Calculated properties

1. pristine C54-TiSi2(001), reaction HfI4 → HfI3* + I*, 1.57 nm² cell: r2SCAN+rVV10 (remark: this method missed its lab check on barriers; other bonds change too; the saddle may be that of another motion; the slab has a lower form) activation barrier (from the adsorbed state) 0.57 eV, transition-state energy (relative to the separated reactants) -4.28 eV
2. gas-phase reaction e + W(CO)5(PH3) → CO⁺ + W(CO)4(PH3) + 2e: r2SCAN-D4//ωB97X-D3(BJ) (remark: not checked against measurements) thermochemical threshold energy at 0 K 15.94 eV
3. Cu on Ag(100) in pseudomorphic registry: RPBE (remark: the same calculation in r2SCAN+rVV10 missed its lab check on wetting) energy per atom to add monolayer 1 from the unstrained bulk metal (negative if it wets) 0.50 eV, energy per atom to add monolayer 2 from the unstrained bulk metal 0.04 eV, energy per atom to add monolayer 3 from the unstrained bulk metal 0.06 eV, change in surface energy from the first monolayer, against the bulk metal 0.90 J/m², binding energy per atom of the first monolayer against free atoms (positive if bound) 2.54 eV, energy per atom to bury the first monolayer under the substrate's top layer -0.31 eV
4. B-Ta2O5 (space group #15), Fe_i: r2SCAN with HSE06 band edges (remark: a lower state may be missing; less sure for a partly filled d or f shell; an unsure finite-size correction; the host's gap is unsure) transition level above valence band (+5/+3) 1.02 eV, transition level below conduction band (+5/+3) 3.72 eV